Q: What does ωB97X-D3(BJ) give for the gas-phase reaction B(CH3)2(NH2) + NH3 → B(CH3)(NH2)2 + CH4?
A: The new B–N bond length in the first product is 1.42 Å, the Mayer bond order of the first product's new boron–nitrogen bond is 1.39, the Hirshfeld stockholder charge on the first product's boron atom is 0.18 e, the new H–C bond length in the second product is 1.10 Å and the BO_Mayer(H–C) of the new bond in product 2 is 1.00.